Computed values

At the PBEsol ΔSCF on r²SCAN+rVV10 geometries level, a surface Ga atom (bonded to 4 N, and to Al of the adsorbate; 1.2 Å below the adsorbate-free surface's top heavy atom) beside intact adsorbed AlCl3 on bare GaN(10-10) (coverage 1.01 per nm²) (remark: its lab check passed, but had no case like this; its calibration, in a metal, may not carry over; at best metastable, as a reacted form is lower) shows a BE(Ga 2p3/2) relative to E_vac of the surface prior to adsorption (single-line experimental calibration) of 1121.69 eV.